Formula & Symmetry & System & Method & Average electron effective mass [m0] \\
\hline
SnPtS4 & P3m1 & -1% biaxial strain in the (0001) plane & r2SCAN+rVV10 & 0.52 \\